## titanium vanadium oxide (TiVO₄) (Cmmm, no. 65)
PW91 results
total magnetic moment per atom: 0.17 μB/atom

## VSnS₃Se (P2₁/m, no. 11), 2D form, thickness 1 layer
DFT-LDA results
total magnetic moment per atom: 0.07 μB/atom

## Ni-Fe compound NiFe, (110)-oriented film, slab thickness ca. 9 Å, Miller indices {100} in the underlying cubic lattice, Ru substitution at the outermost Fe positions
GGA-PBEsol results
total magnetic moment per atom: 1.47 μB/atom

## L12 TiCo3 (Pm-3m)
GGA-PBE results
total magnetic moment per atom: 0.54 μB/atom

## Fe3Ge (Pm-3m)
GGA-PBE results
total magnetic moment per atom: 1.56 μB/atom
experiment: saturation moment per atom 1.65 μB (cubic)

## hafnium tantalum silicide (HfTa₂Si₆), (001)-oriented film, approximately 13 Å in thickness, {0001}-oriented in the parent hexagonal frame, vanadium in place of the outermost silicon
GGA-PBE results
total magnetic moment per atom: 0.19 μB/atom

## niobium chromium nitride (Nb₄CrN₅) (I4/mmm, no. 139)
HSE03 results
remark: not the ground state
total magnetic moment per atom: 0.32 μB/atom

## potassium iron arsenide (KFe₂As₂) (I4/mmm, no. 139), (101) facet, t_film = 3.6 Å
revPBE results
total magnetic moment per atom: 0.87 μB/atom

## lanthanum manganese ruthenium silicide (LaMnRuSi₂) (I4̄m2, no. 119), (100) facet, t_film = 8.1 Å
GGA-PBEsol results
total magnetic moment per atom: 0.53 μB/atom

## vanadium niobium sulfide (VNbS₄) (Pm, no. 6), 2D form, thickness 1 layer
PBE+D3(BJ) results
total magnetic moment per atom: 0.28 μB/atom

## ordered CrCl₁.₅Br₁.₅, 2D form
r²SCAN results
total magnetic moment per atom: 0.75 μB/atom

## hcp cobalt metal
GGA-PBEsol results
total magnetic moment per atom: 1.58 μB/atom
experiment: saturation moment per atom 1.72 μB (extrapolated to 0 K)

## silver palladium manganese arsenide (AgPdMn₂As₂) (P4̄m2, no. 115), (001) facet, t_film = 19.5 Å
GGA-PBEsol results
remark: not the ground state
total magnetic moment per atom: 1.39 μB/atom

## hafnium vanadium oxide (HfVO₄) (Pc, no. 7)
HSEsol results
total magnetic moment per atom: 0.17 μB/atom

## Ru-Ag compound RuAg₂ (Fm3̄m, no. 225), (111) facet, t_film = 14.4 Å
GGA-PBE results
total magnetic moment per atom: 0.67 μB/atom

## B2 iron rhodium (Pm3̄m, no. 221)
GGA-PBEsol results
total magnetic moment per atom: 2.09 μB/atom
experiment: saturation moment per atom 1.85 μB (CsCl-type, polycrystal, 52.0 at.% Rh; high-temperature ferromagnetic phase, extrapolated to 0 K, magnetization)